DFT results

Formula	Symmetry	System	Method	Remark	⁷³Ge isotropic HF parameter a [MHz]	b(⁷³Ge) (hyperfine tensor with A∥ = a + 2b) [MHz]
α-quartz GeO2	P3121	Al on Ge's site next to Si on Ge's site, charge +1, spin 1, about C1 symmetry, nucleus: Ge with 4 O at 1.71 to 1.86 Å, 1.86 Å from the atom with the most spin	DD-PBE0 on HSE06 geometries	the isotropic part lacks core polarization	5.70	0.20
zinc-blende SiGe	F-43m	Pd on Si's site, an ordered alloy, charge +1, spin 1/2, about C3v symmetry, nucleus: Ge with 4 Si at 2.40 Å, 3.86 Å from the atom with the most spin, mean of 3 alike	PBEsol on HSE06 geometries	sensitive to the k-mesh; the isotropic part lacks core polarization	-8.45	-1.74
diamond-cubic Ge	Fd-3m	Cu on Ge's site, at the measured lattice, charge -2, spin 1/2, about Cs symmetry, nucleus: Ge with 4 Ge at 2.44 to 2.46 Å, 6.0 Å from the atom with the most spin	DD-PBE0 on HSE06 geometries	probably depends on the cell's size; sensitive to the k-mesh; the isotropic part lacks core polarization	-4.74	-1.04